First-principles data

Within DFT-r2SCAN, BaMo3N6 [P-62m] (remark: the magnetic order is undecided) is found to have a magnetization M of 0.00 μB per atom.
Within DFT-r2SCAN, the (011) surface of Al3BS6 [P21/c] is found to have an E_vac − E_VBM of 6.37 eV.
Within DFT-r2SCAN, monoclinic C3N4Ti8 [C2/m] is found to have an incompressibility of 256 GPa.
Within Boltzmann equation in r2SCAN, monoclinic La3O3Sb [C2/c] (temperature: 300) is found to have a mean fractional phonon linewidth ⟨Γ/ω⟩ at room temperature from r²SCAN of 1.8 % and a r2SCAN coherence fraction κC/(κP + κC) at room temperature of 10 %.
Within Boltzmann transport with scattering in proportion to the density of states (r2SCAN's bands fitted to HSE06's, with spin-orbit coupling), tetragonal Cu3La2Sb4Sc [I-42d] (temperature: 300, bands: hse06) is found to have a thermopower of the undoped material at room temperature with DOS-proportional scattering of -240 uV/K.
Within DFT-r2SCAN, In2S3 [P3112] is found to have a magnetization M of 0.00 μB per atom.
Within derived from AMSET without the carriers' screening of phonons (r2SCAN's bands fitted to HSE06's, with spin-orbit coupling), and from the phonons' Boltzmann equation (r2SCAN), tetragonal AgGa5S8 [P-42m] is found to have a peak p-type ZT at 600 K with the lattice thermal conductivity scaled from 300 K of 0.24.
orthorhombic Hf2N8NbZr5 [Immm] was studied in a calculation of the electrons' pair interaction (RPA screening on LDA's bands, with Morel-Anderson retardation), where its Morel–Anderson pseudopotential for 25 meV phonons equals 0.09.
Within r2SCAN+U, rhombohedral AlB2CoO6 [R-3] is found to have a shear elastic modulus of 156 GPa and an E of 383 GPa.
monoclinic Hf3S6Sc [C2/m] was studied in r2SCAN+rVV10, where its formation energy per atom equals -1.90 eV per atom.
Within DFT-PBEsol, cubic Be2CoNi [Fm-3m] is found to have a shear elastic modulus of 137 GPa and an E of 339 GPa.
monoclinic ordered W1.5Mo1.5S10 [Pm] (carriers: holes) was studied in HSE06 with spin-orbit coupling where it matters, at 300 K, where its HSE06 hole DOS mass equals 0.77 m_e.
tetragonal Bi3Pd2 [I4/mmm] was studied in r2SCAN+rVV10, where its magnetization M equals 0.00 μB per atom.
Within r2SCAN+rVV10, 2H-Te2W(0001) is found to have a specific surface energy of 0.16 J m⁻².
Within DFT-HSE06, tetragonal Ag3AuMg4Sb4 [I-4c2] is found to have a computed minimum vertical gap between the valence and conduction bands of 0.31 eV.
YTc4Si2 [Cmmm] was studied in r2SCAN+rVV10, where its ρ equals 7.87 g/cm^3, its energy above the lowest-energy combination of other phases equals 42 meV/atom, its E_coh per atom equals 6.36 eV per atom and its DOS(EF) equals 0.80 per eV per atom.